Simulation summary

cyclo[CCCCHCH] adsorbed on Ru(10-15) by rev-vdW-DF2 → shortest C-Ru distance (adsorbate C, surface Ru) 2.02 Å, longest C–C bond in the adsorbed species 1.52 Å, internal C-H bond length of the adsorbate 1.09 Å